With PBEsol, we obtain for the (10-10) surface plane of cesium molybdenum sulfide (CsMo3S3) (space group #176) (slab thickness = 8.0 Å) a work function of 2.73 eV.

With MS1, we obtain for a sheet of Sn2Te3 (space group R-3m) (3 layers) a work function of 4.81 eV.

Calculations on the (11-20) surface plane of tungsten titanium vanadium carbide (WTi2VC4) (space group #160) (slab thickness = 6.0 Å) with r²SCAN yield a work function of 4.05 eV.

With r²SCAN, we obtain for a (110) thin film of intermetallic Ni3InAl2 (about 8 Å thick, orientation given in the ordered crystal's axes, with magnesium in place of the outermost aluminum) a work function of 4.19 eV.